Calculated properties

Calculations on an atomically thin sheet of GaSbTe$_3$ with PBE yield a mean nearest-neighbor separation of 2.818 Å, a height difference Δz between the highest and lowest atoms of 7.361 Å, a lattice constant a of 4.142 Å, a b-axis length of 7.202 Å and a mean distance d$_{avg}$ of the 6 nearest atoms from the Ga site of 3.005 Å.